First-principles data

compound, space group, system, functional, remark, result
intermetallic GdLaAg4Sn4, "P4mm, #99", -1% biaxial strain in the (110) plane, SevenNet-0 (machine-learned potential), -, volume 24.6 Å³ per atom
TaRuCo2, P4/mmm, -, GGA-PBE, -, "resistivity times mean free path, ρλ (mean over directions) 6.743 10⁻¹⁶ Ω m²; resistivity times mean free path, ρλ (in the basal plane) 7.345 10⁻¹⁶ Ω m²; resistivity times mean free path, ρλ (along c) 5.793 10⁻¹⁶ Ω m²; Poisson's ratio (Hill average) 0.286; longitudinal speed of sound in a polycrystal 5.768 km/s; transverse speed of sound in a polycrystal 3.157 km/s"
W3MoS7Se, P3m1, -, DFT-LDA, -, calculated smallest direct gap 1.375 eV
hcp Au, -, +1% biaxial strain in the (11-20) plane, EAM (force field), without LO-TO splitting, highest zone-center phonon 121 cm⁻¹